DFT results

CuMg3Y2 [R-3m, no. 166]
functional: HSE06 hybrid DFT
N(E) within ~0.4 eV of EF: 0.662 states/eV per atom

CoCu3Ni3 [R3m, no. 160]
functional: PBEsol+DMFT
largest local d moment surviving at long times in the paramagnet: 0.917 μB
largest instantaneous d-shell magnetic moment: 1.634 μB
quasiparticle mass enhancement 1/Z: 2.232

ordered TiW0.5Mo0.5Se4 [Imm2, no. 44], arsenic-on-selenium substitution (As(Se)) (site 3 of 4), 1/16 substitution
functional: r2SCAN+D3(BJ)
N(E) within ~0.4 eV of EF: 0.242 states/eV per atom

F2La2OSe [R-3m, no. 166], arsenic-on-selenium substitution (As(Se)), 1/6 substitution
functional: DD-PBE0
remark: doubtful: the run may have ended in a false, metastable or unconverged electronic or spin state
calculated largest energy gap near the Fermi level: 2.013 eV
calculated ε(lowest unoccupied) − ε(highest occupied): 0.000 eV
maximum spin magnetic moment on a single atom: 0.333 μB

Ca5MnP4 [Cm, no. 8], (010) surface, 8.1 Å thick film
functional: r2SCAN meta-GGA
remark: not the ground state
magnetization M: 0.40 μB per atom

Fe4HfMo [F-43m, no. 216], neutral molybdenum-on-hafnium antisite (Mo(Hf)), 24 atoms per supercell
functional: MS0
remark: doubtful
N(E) within ~0.4 eV of EF: 0.852 states/eV per atom
near-EF spin polarization: -0.60 %
M_tot per cell: 23.89 μB
maximum spin magnetic moment on a single atom: 1.956 μB

α-C3Mg2, (001) surface, 9.3 Å thick film
functional: MS-PBEl
electron affinity (EA): 2.24 eV

CoAl11 [P-3m1], neutral B interstitial, 48-atom cell, Co-rich
functional: DFT-LDA
remark: doubtful: it includes the strain energy of another functional's geometry
energy of formation: 0.84 eV

CdMg2S6Zn3 [Cm, no. 8], bromine-on-sulfur substitution (Br(S)) (next to 2 Cd and 2 Zn), 1/12 substitution
functional: DFT (PBEsol)
remark: doubtful: it relaxed to a cell whose proportions differ from the given one's by over 8%
M_tot per cell: 0.556 μB
maximum spin magnetic moment on a single atom: 0.048 μB

Hf4SiP [P4/mcc], (101) surface, 4.0 Å film
functional: r2SCAN meta-GGA
N(E) within ~0.2 eV of EF: 0.678 states/eV per atom

MnPdPt4 [C2/m, no. 12]
functional: r2SCAN meta-GGA
remark: not the ground state
Poisson's ratio (Voigt–Reuss–Hill average): 0.359
polycrystalline longitudinal elastic wave velocity vl: 4.253 km/s
transverse wave speed cT in a polycrystalline solid: 1.996 km/s
θD^el: 270.6 K

ordered TaMoSe3.5Te0.5 [Pm, no. 6], neutral vacancy on the molybdenum sublattice (V(Mo)) (next to 5 Se and 1 Te), relative to the pure elements, supercell of 24 atoms
functional: SevenNet-l3i5 (machine-learned potential)
remark: doubtful: it includes the strain energy of another functional's geometry
energy of formation: 2.89 eV

NbAu4Ag [P4/mmm], neutral Au vacancy (next to 8 Au and 4 Nb), 24-atom cell, from the pure elements
functional: MACE-MPA-0 (machine-learned potential)
energy of formation: 1.42 eV

Ti5Si3 [P63/mcm], Fe substituting for Si, 1 in 12
functional: MACE-MPA-0 (machine-learned potential)
energy of substitution: 2.01 eV

LuO4Ta [C2/m, no. 12]
functional: DFT (PBEsol)
remark: doubtful
directionally averaged hole effective mass (harmonic mean): 5.651 m_e

ordered AlAs0.5Sb0.5 [C2/m, no. 12], selenium-on-antimony substitution (Se(Sb)), 1/18 substitution
functional: DFT (PBEsol)
N(E) within ~0.4 eV of EF: 0.365 states/eV per atom